DFT results

[DFT (r2SCAN)] Ce6PuMg2 [C2/m]: Ce 5d orbital occupancy per atom = 2.5, mean energy of the filled cerium 5d states measured from the Fermi level = -1.50 eV, Ce 4f orbital occupancy per atom = 1.1, mean energy of the filled cerium 4f states measured from the Fermi level = -0.71 eV, Pu 6d orbital occupancy per atom = 2.1, mean energy of the filled plutonium 6d states measured from the Fermi level = -2.17 eV
[DFT (r2SCAN)] tetragonal Zn₅CuTi₂ [I4/mmm]: Ti 3d orbital occupancy per atom = 3.2, mean energy of the filled titanium 3d states measured from the Fermi level = -1.59 eV, Cu 3d orbital occupancy per atom = 9.8, mean energy of the filled copper 3d states measured from the Fermi level = -3.31 eV, Zn 3d orbital occupancy per atom = 10, mean energy of the filled zinc 3d states measured from the Fermi level = -7.60 eV
[r2SCAN+U+rVV10] tetragonal CrTlBrCl₂ [P4/mmm]: unsigned on-site spin magnetic moment (Cr, w/ SOC) = 3.54 Bohr magnetons, total spin mag. moment incl. SO coupling = 4.00 μB per formula unit
[DFT (r2SCAN)] orthorhombic Zn₂CuNi [Cmmm]: average partial charge on nickel by Bader partitioning = -0.26 e, average partial charge on copper by Bader partitioning = -0.13 e, average partial charge on zinc by Bader partitioning = 0.20 e
[r2SCAN+rVV10] BaEr2Te4 [Pnma]: electron mass parallel to the b-axis = 0.22 m0, electron mass parallel to the c-axis = 0.58 m0, conduction-band effective mass along a = 1.0 m0
[DFT (r2SCAN)] cubic RhReHf₂ [Fm3̄m]: colour parameter L* = 78, colour parameter a* = 2, b* = 10, chroma (C*ab) = 10
[DFT (r2SCAN)] orthorhombic GaLa₆Ge₂ [Immm]: formation enthalpy = -0.6 eV per atom
[r2SCAN+rVV10] monoclinic ordered SiSe₁.₅S₀.₅ [Cm]: elastic stiffness constant C11 = 22.2 GPa, elastic stiffness constant C12 = 5.0 GPa, elastic stiffness constant C13 = 3.1 GPa, elastic stiffness constant C22 = 108 GPa, elastic stiffness constant C23 = -0.6 GPa, elastic stiffness constant C33 = 21.7 GPa
[DFT (r2SCAN)] hexagonal In₂CrHf₆ [P6̄2m]: average partial charge on hafnium by Bader partitioning = 0.79 e, average partial charge on chromium by Bader partitioning = -1.73 e, average partial charge on indium by Bader partitioning = -1.49 e
[DFT (r2SCAN)] TlMnVS3 [Cmcm]: formation enthalpy = -0.9 eV per atom
[r2SCAN+U] tetragonal Ti₂MnO₄ [I4₁/a]: depth of the opposite-spin VBM below the overall VBM = 1.79 eV, energy of the other spin channel's band edge above the conduction band minimum = 0.45 eV
[r2SCAN+rVV10] rhombohedral AgYSe₂ [R3̄m]: average partial charge on silver by Bader partitioning = 0.31 e, average partial charge on yttrium by Bader partitioning = 1.98 e, average partial charge on selenium by Bader partitioning = -1.15 e